{"formula": "Mn₅Pt", "sg": "P6̄2m, #189", "case": "using the Mn₅Ni cell parameters", "xc": "r2SCAN", "elastic modulus C33 [GPa]": 757.6, "elastic modulus C44 [GPa]": 190.2, "ν_VRH": 0.318, "longitudinal wave speed cL in a polycrystal [km s⁻¹]": 7.329, "isotropic aggregate VS [km s⁻¹]": 3.784, "Debye temperature from elastic constants [K]": 578.8}
{"formula": "Hf3ZrBi2P2", "sg": "P3m1", "xc": "PBEsol", "elastic modulus C33 [GPa]": 195.9, "elastic modulus C44 [GPa]": 110.5, "ν_VRH": 0.263, "longitudinal wave speed cL in a polycrystal [km s⁻¹]": 4.385, "isotropic aggregate VS [km s⁻¹]": 2.487, "Debye temperature from elastic constants [K]": 298.9}
{"formula": "ordered Ta₀.₅Nb₀.₅Te₂", "sg": "R3m, #160", "xc": "r2SCAN+D3(BJ)", "elastic modulus C33 [GPa]": 40.87, "elastic modulus C44 [GPa]": 18.62, "ν_VRH": 0.209}
{"formula": "Al₆MoO₁₂", "sg": "R3̄, #148", "xc": "HSE06", "elastic modulus C33 [GPa]": 371.1, "elastic modulus C44 [GPa]": 153.2, "ν_VRH": 0.281, "longitudinal wave speed cL in a polycrystal [km s⁻¹]": 9.634, "isotropic aggregate VS [km s⁻¹]": 5.317, "Debye temperature from elastic constants [K]": 849.2}